Formula, Symmetry, System, Method, Remark, Result
Y2HfP3, P-3m1, -, DFT-PBEsol, -, density of states within about 0.4 eV of the Fermi level 0.256 states/eV per atom
HfPd12In3, P4/mmm, -, DFT-r2SCAN, -, density of states within about 0.4 eV of the Fermi level 0.596 states/eV per atom
Hf4Ir3Cu, Pmm2, "Ni_Cu, sublattice concentration 1/4", optB88-vdW, -, density of states within about 0.4 eV of the Fermi level 0.620 states/eV per atom
cubic antiperovskite Ca3GeO, -, "Cl_O, sublattice concentration 1/8", DFT-PBEsol, doubtful: two programs disagree under PBEsol, substitution energy 4.8 eV